formula	space group	case	functional	remark	result
SiMe2Cl2 adsorbed on bare Cu(111)	-	coverage 1.14 per nm², reacted: split into SiC2H6Cl (on Cu) and Cl (on Cu), 1 Si-Cl bond opened	rev-vdW-DF2	the same calculation in r2SCAN+rVV10 missed its lab check; other products may be lower	reactive chemisorption energy, gas-phase reference (negative = exothermic) -0.81 eV
sphalerite-structure Ga0.75Sc0.25N substituted with oxygen on 6.25% of the anion sites and compensating metal vacancies on 2.08% of the cation sites	-	σ = 0, single SQS configuration, Ga35Sc12N45O3	r2SCAN+rVV10	-	V per cation 24.06 Å^3
Ni3Al	Pm-3m, no. 221	one F atom captured by the Al monovacancy	RPBE on rescaled r2SCAN geometries	not checked against measurements; run without spin, though r2SCAN would give the crystal moments	log₁₀ c_v for 50% F trapping at 100 °C (c_v in vacancies per host atom) -35.5; log₁₀ c_v for 50% F trapping at 400 °C (c_v in vacancies per host atom) -20.8; log₁₀ c_v for 50% F trapping at 800 °C (c_v in vacancies per host atom) -13.9
amorphous InGaZnO4 of low density (4.75 g/cm³)	-	In atom (bonded to 5 O; to 6 O without the defect; 3.03 Å from the defect) at an O vacancy (charge +2; the missing O was bonded to 3 In and 1 Ga; nearest metals In at 2.4 Å, In at 2.6 Å, Ga at 2.7 Å, In at 3.0 Å and Zn at 3.6 Å)	r²SCAN	not checked against measurements; a learned potential made the glass; the structure isn't a minimum in HSE06; includes a lasting rearrangement of the glass; without the cell's charged background, about 0.2 eV higher per unit of positive charge; with the core hole its sign may differ	initial-state In 1s core-level shift (CLS) from the mean In binding energy in the defect-free film 0.30 eV; change in the atom's initial-state In 1s binding energy on introducing the defect 0.19 eV
diamond cubic Si	Fd-3m	Sn on Si's site next to interstitial F, charge 0, spin 1/2, about Cs symmetry, nucleus: Si with 4 Si at 2.33 to 2.36 Å, 5.42 Å from the atom with the most spin, mean of 2 alike	PBEsol on HSE06 geometries	this charge is never the stable one; probably depends on the cell's size; the isotropic part lacks core polarization	Si-29 contact hyperfine constant -32.4 MHz; ²⁹Si anisotropic hyperfine parameter b (with A∥ = a + 2b) -1.34 MHz
reaction CHC(a) → C2(a) + H(a) on RhSi(011) in the MnP structure with Si termination (axes b < a < c)	-	-	rev-vdW-DF2	not checked against measurements	reaction energy at infinite separation of the adsorbed species 0.90 eV
cubic In2O3	-	tin-fluorine pair (Sn(In)–F(i)), charge 0, on the In site with 6 O at 2.18 Å, atom: F with 4 In at 2.20 to 2.52 Å and 6 O at 2.44 to 2.61 Å, part of the defect	PBEsol ΔSCF on r2SCAN geometries	such values missed their lab check, which had only other elements	F 1s BE shift referenced to the fluorine-on-oxygen defect with charge +1 -1.62 eV
gaseous ScCl3(NH3)	-	-	PBE0-D3(BJ)	-	r(Sc-Cl) between the central atom and the ligand 2.299 Å; r(Sc-N) between the central atom and the ligand 2.253 Å; IAO charge on the central Sc 1.25 e; Bader partial charge on the Sc centre 2.00 e